We ran r2SCAN meta-GGA on intermetallic Fe2CoBe (space group F-43m, No. 216) and found that its net magnetization is 1.6 μ_B/atom.